Computed values

complex of one oxygen vacancy and 2 fluorine atoms near the a-Al2O3/a-SiO2 interface, in the amorphous SiO2, 1.7 Å away from interface 1
functional: HSE06
remark: one site in one model; includes a wider rearrangement of the stack; its depth differs with its charge; not checked against measurements
binding energy relative to 2 separated F interstitials 4.7 Å deep in amorphous SiO2 (positive for binding), with the Fermi level at the a-Al2O3 VBM: 7.62 eV